{"formula": "Bi2STe2", "case": "ultrathin sheet", "xc": "MACE-MPA-0 (machine-learned potential)", "wavenumber of the lowest-lying optical phonon at the Brillouin zone centre (negative if imaginary) [cm-1]": 37.47}
{"formula": "NbSiC2", "sg": "P3m1", "xc": "PET-OMat-S (machine-learned potential)", "wavenumber of the lowest-lying optical phonon at the Brillouin zone centre (negative if imaginary) [cm-1]": 24.29}
{"formula": "CoRhAsBi", "sg": "P3m1", "xc": "PET-OMat-S (machine-learned potential)", "wavenumber of the lowest-lying optical phonon at the Brillouin zone centre (negative if imaginary) [cm-1]": 100.9}
{"formula": "Fe2Co3Ni3", "sg": "Pmmm", "xc": "PET-OMat-S (machine-learned potential)", "wavenumber of the lowest-lying optical phonon at the Brillouin zone centre (negative if imaginary) [cm-1]": 148.8}
{"formula": "Y2RhZn", "sg": "P4/mmm", "case": "(001) biaxial strain, ε = -3%", "xc": "MACE-MPA-0 (machine-learned potential)", "wavenumber of the lowest-lying optical phonon at the Brillouin zone centre (negative if imaginary) [cm-1]": 85.93}
{"formula": "SiGe", "sg": "Ama2", "case": "shear strain of +4.5% between the [001] and [010] directions", "xc": "DFT (PBE)", "wavenumber of the lowest-lying optical phonon at the Brillouin zone centre (negative if imaginary) [cm-1]": 66.34}
{"formula": "SnSiO4", "sg": "Cmmm", "xc": "PET-OMAD-S (machine-learned potential)", "wavenumber of the lowest-lying optical phonon at the Brillouin zone centre (negative if imaginary) [cm-1]": 136.3}
{"formula": "InGaPAs", "sg": "P-4m2", "case": "(110) biaxial strain, ε = -3.6%", "xc": "GFN1-xTB (tight binding)", "wavenumber of the lowest-lying optical phonon at the Brillouin zone centre (negative if imaginary) [cm-1]": 26.11}
{"formula": "SrCaHf2O6", "sg": "I-42m", "xc": "DFT-LDA", "wavenumber of the lowest-lying optical phonon at the Brillouin zone centre (negative if imaginary) [cm-1]": -138.4}
{"formula": "half-Heusler ScPtSb", "sg": "F-43m", "xc": "AM05", "wavenumber of the lowest-lying optical phonon at the Brillouin zone centre (negative if imaginary) [cm-1]": 157.8}
{"formula": "In4TeSSe2", "case": "ultrathin sheet", "xc": "MACE-MPA-0 (machine-learned potential)", "wavenumber of the lowest-lying optical phonon at the Brillouin zone centre (negative if imaginary) [cm-1]": 37.98}
{"formula": "hexagonal Ge2Sb2Te5", "sg": "P-3m1", "case": "(0001) biaxial strain, ε = -2.4%", "xc": "rVV10", "wavenumber of the lowest-lying optical phonon at the Brillouin zone centre (negative if imaginary) [cm-1]": -29.20}